{"formula": "α-quartz SiO₂", "case": "hydrogen interstitial adjacent to boron at the silicon position, charge state 0", "xc": "r2SCAN meta-GGA", "average partial charge from Bader analysis of 2 silicon atoms 4.1 Å away from the defect center [e]": 3.23, "Bader charge on a single O atom at 4.2 Å from the defect centre [e]": -1.61, "Bader charge on a single O atom at 5.2 Å from the defect centre [e]": -1.61}
{"formula": "reaction Ru(O₂CH)₂(g) + e⁻ → Ru(O₂CH)⁺(g) + O₂CH⁻(g) + e⁻", "xc": "CCSD(T)//ωB97X-D3(BJ)", "remark": "not checked against measurements", "thermodynamic threshold (T = 0 K) [eV]": 8.94}
{"formula": "first transition state in the aqueous oxidation of the Si-H bond of Si(NH2)3-H (a cluster model of hydrogen-rich nitride or polysilazane) by HO2⁻", "case": "3 further explicit waters, etchant at 1 mol/L, multistep oxidation; at this point: Si-O forms", "xc": "ωB97M-V/SMD//B3LYP-D4", "Wiberg bond order between the central Si and the leaving H": 0.82, "IAO atomic charge at the Si centre [e]": 1.48, "net atomic charge of the leaving H from IAO population analysis [e]": -0.26, "forming-bond Si–O Wiberg index": 0.17}
{"formula": "gaseous GaBr3", "case": "name: gallium tribromide", "xc": "PBE0-D3(BJ)//ωB97X-D3(BJ)", "VIE [eV]": 10.44}